Calculated properties

| formula | symmetry | functional | remark | highest Γ-point phonon frequency [cm⁻¹] |
|---|---|---|---|---|
| GaAlNAs | P3m1 | PBEsol | doubtful: differences from other cells or methods may come from unequal k-meshes, smearings or other settings; without LO-TO splitting | 530 |